DFT results

- AlBNb4(101) slab (P4/mcc), 5.8-Å-thick slab: r2SCAN N(E) within ~0.2 eV of EF 0.844 states/eV per atom
- PdTaTe2 (P21/c), 2D sheet, 2-layer slab: r²SCAN+D3(BJ) (remark: doubtful) N(E) within ~0.2 eV of EF 0.405 states/eV per atom
- Co2Ir (P-6m2): HISS (remark: not the ground state) N(E) within ~0.2 eV of EF 0.370 states/eV per atom
- ordered Zr0.6Ti0.4N(010) slab (Immm), 4.4-Å-thick slab: SOGGA (remark: doubtful) N(E) within ~0.2 eV of EF 0.464 states/eV per atom
- Ca2Al3 (Fdd2), (100) surface, 12.7 Å film: HSE06 N(E) within ~0.2 eV of EF 0.463 states/eV per atom
- WCr (Imma): LDA N(E) within ~0.2 eV of EF 0.636 states/eV per atom, Fermi velocity averaged over the Fermi surface 5.209 10⁵ m/s
- B2Ni5Zr (Immm): PBEsol N(E) within ~0.2 eV of EF 0.428 states/eV per atom, polycrystalline shear modulus in the Voigt-Reuss-Hill approximation 117.1 GPa, modulus of elasticity (Hill average) 302.4 GPa, ν_VRH 0.291, polycrystalline longitudinal elastic wave velocity vl 6.979 km/s, transverse sound velocity vt of the polycrystalline aggregate 3.786 km/s
- Ni5O8 (C2/m), (100) surface, 13.5 Å film: PBEsol (remark: not the ground state) N(E) within ~0.2 eV of EF 0.359 states/eV per atom, spin polarization near EF -43.32 %, maximum atom-resolved spin moment 1.153 Bohr magnetons
- LaMgNi2Si2(11-20) slab (P-3m1), 8.2-Å-thick slab: MS-B86bl N(E) within ~0.2 eV of EF 0.741 states/eV per atom
- CoFe2Mn2(10-11) slab (R-3m), 6.3-Å-thick slab: r2SCAN N(E) within ~0.2 eV of EF 0.779 states/eV per atom, spin polarization near EF -56.87 %, maximum atom-resolved spin moment 3.930 Bohr magnetons
- alpha-Ta(311) slab, 5.4-Å-thick slab: HSE12s N(E) within ~0.2 eV of EF 0.959 states/eV per atom
- S5SeSn2V (Cm): rVV10 N(E) within ~0.2 eV of EF 0.364 states/eV per atom, spin polarization near EF 75.71 %, maximum atom-resolved spin moment 0.955 Bohr magnetons
- GePtZr2(100) slab (P21/m), 10.2-Å-thick slab: r2SCAN N(E) within ~0.2 eV of EF 0.630 states/eV per atom
- Au4InMgSc2(11-20) slab (R-3m), 11.7-Å-thick slab: r²SCAN+SOC N(E) within ~0.2 eV of EF 0.489 states/eV per atom
- cubic GaPu3(111) slab, 5.1-Å-thick slab: PBEsol (remark: not the ground state) N(E) within ~0.2 eV of EF 4.270 states/eV per atom, spin polarization near EF 80.44 %
- As2PdY(101) slab (P4/nmm), 11.1-Å-thick slab: r2SCAN N(E) within ~0.2 eV of EF 0.540 states/eV per atom
- Au3Al2 (R-3m), (0001) surface, 10.3 Å film: LDA N(E) within ~0.2 eV of EF 0.307 states/eV per atom
- CrIr5(110) slab (P4/mmm), 3.8-Å-thick slab: HISS N(E) within ~0.2 eV of EF 1.022 states/eV per atom
- Hf2Ta2C3 (R3m), (11-20) surface, 8.0 Å film: r2SCAN N(E) within ~0.2 eV of EF 0.572 states/eV per atom
- Ti2TaMn3 (P4/mmm), (101) surface, 11.3 Å film: AM05 (remark: doubtful) N(E) within ~0.2 eV of EF 1.107 states/eV per atom
- ordered Sr0.5Ca0.5NbO3 (I-42m): HSE12s N(E) within ~0.2 eV of EF 0.255 states/eV per atom
- Ni5Si(010) slab (Cmmm), 5.1-Å-thick slab: PBEsol N(E) within ~0.2 eV of EF 1.069 states/eV per atom, spin polarization near EF -37.39 %, maximum atom-resolved spin moment 0.367 Bohr magnetons
- Ir2Si(100) slab (Pnma), 10.5-Å-thick slab: HSE06 N(E) within ~0.2 eV of EF 0.403 states/eV per atom
- Zr2Ni2In (Cmmm), (100) surface, 7.8 Å film: r²SCAN+rVV10 N(E) within ~0.2 eV of EF 0.885 states/eV per atom
- Fe2Co3Ni4 (C2/m), (001) surface, 10.5 Å film: PBEsol N(E) within ~0.2 eV of EF 1.100 states/eV per atom, spin polarization near EF -70.48 %, maximum atom-resolved spin moment 2.942 Bohr magnetons
- Al3Co2Ti(110) slab (P4/mmm), 4.0-Å-thick slab: PBEsol (remark: doubtful) N(E) within ~0.2 eV of EF 0.774 states/eV per atom, spin polarization near EF -28.23 %, maximum atom-resolved spin moment 0.694 Bohr magnetons
- Co5Ta4, (100) slab, approximately 12 Å thick, {110} in cubic notation, with ruthenium replacing the outermost cobalt: PBEsol N(E) within ~0.2 eV of EF 0.883 states/eV per atom
- ScHfRuCo (F-43m), (110) surface, 8.9 Å film: r2SCAN N(E) within ~0.2 eV of EF 0.729 states/eV per atom
- CoFeNi3(110) slab (Cmcm), 13.8-Å-thick slab: BEEF-vdW N(E) within ~0.2 eV of EF 1.003 states/eV per atom, spin polarization near EF -71.45 %, maximum atom-resolved spin moment 2.871 Bohr magnetons
- bcc V: LDA N(E) within ~0.2 eV of EF 1.802 states/eV per atom, Fermi velocity averaged over the Fermi surface 3.962 10⁵ m/s
- Cu6Pt(10-11) slab (R-3), 12.9-Å-thick slab: r2SCAN N(E) within ~0.2 eV of EF 0.334 states/eV per atom
- ordered Hf1.5Zr0.5BiP(11-20) slab (P3m1), 7.6-Å-thick slab: HSEsol N(E) within ~0.2 eV of EF 0.466 states/eV per atom